DFT results

Ca₂Pd₃Ag (space group R3̄m), neutral V_Pd, 24-atom supercell, referenced to the pure elements by vdW-DF2 (remark: doubtful: it includes the strain energy of another functional's geometry) → formation energy 1.29 eV
SnGeSi₃ (space group C2/m), neutral V_Si (next to 1 Ge and 3 Sn), 30-atom supercell, referenced to the pure elements by LDA → formation energy 1.27 eV